* RuSi (Pm-3m), vacancy-mediated migration of hafnium, on Ru's site, paired with a vacancy of Ru: optB86b-vdW on r2SCAN geometries (remark: the same calculation in r2SCAN missed its lab check; may not be converged with the cell's size; an upper bound) activation energy for diffusion with a frozen-in vacancy concentration 3.02 eV
* the reaction CH3CH2I* → CH2CH2I* + H* on Mo(110) precovered with 8.9 Cl per nm², 1.12 nm² cell: harmonic transition-state theory on RPBE//rev-vdW-DF2 (remark: the layer rearranges into a higher form than its reference, and a lower one may exist; the barrier may be too high, as the path starts above the reactants' lowest state) log10 of the backward rate constant in site⁻¹ s⁻¹ at 300 °C and unit coverages 11.0
* hexagonal La2O3 (P-3m1), Si on La's site next to Si on La's site, charge 0, C1 but nearly Cs symmetry, local vibrational mode: the 3rd highest of 6: r²SCAN fraction of the mode's kinetic energy on the defect Si atom that is closer to its nearest O 0.46, normalized kinetic energy distribution (KED) weight in the mode for a neighboring O atom 1.66 Å away from the defect's Si 0.30, normalized kinetic energy distribution (KED) weight in the mode for a neighboring O atom 1.67 Å away from the defect's Si 0.19, tilt of the oscillation direction away from the c-axis for the defect's silicon with the smaller separation from its nearest oxygen 85 degrees
* AlH(CH3)2* → AlH(CH3)* + CH3* on Al/Sc-terminated Al3Sc(111) with 10.3 Sc/nm² preadsorbed, 1.16 nm² cell: r2SCAN+rVV10//rev-vdW-DF2 (remark: the same calculation in rev-vdW-DF2 missed its lab check on clean surfaces' barriers; the program warned about an electronic state; it may split as it lands; further bonds break past the saddle) activation energy from the adsorbed reactant 0.32 eV
* gaseous BFBr, name: bromofluoroboron: binary-encounter-Bethe (BEB) theory on Hartree-Fock orbitals with an ωB97M-V threshold (remark: this method missed its lab check) maximum total ionisation cross section by electron impact 6.36 Å²
* TiN (Fm-3m), cleavage through a sheet of Cl on N sites in the (100) plane, 2.79 Cl per nm² or 1 per 4 primitive cells of the plane, neutral cell, cut between atomic planes 2.12 Å apart, with Ti and N outermost on both sides, with Cl in the crystal before cleaving: r²SCAN Cl Bader charge -0.88 e, shortest Cl-Ti interatomic distance 2.322 Å, expansion perpendicular to the sheet 0.18 Å
* WSi2 (I4/mmm), Ca on Si's site: r²SCAN Ca Bader charge 1.09 e, atomic magnetic moment of calcium 0 Bohr magnetons, relaxation volume 13.4 Å^3, shortest Ca-Si interatomic distance 2.68 Å, shortest Ca-W interatomic distance 2.71 Å
* wet-chemical oxidation of the Si-H bond of SiF3-H by H2O2 with added NH3 in aqueous solution, 3 further explicit waters, etchant at 1 mol/L, its parts already together, multistep oxidation: PBE0-D3(BJ)/SMD//B3LYP-D4 (remark: this method missed its lab check; the change with temperature is unreliable) decadic logarithm of the Eyring–Polanyi rate per bond in s⁻¹ at 80 °C with the pre-formed etchant complex at 1 mol dm⁻³ 1.8